Simulation summary

Formula  Space group  Functional  Remark  Reciprocal of the direction-averaged inverse hole effective mass [m₀]
KLiCdO₂  #12  vdW-DF-C09  doubtful  2.387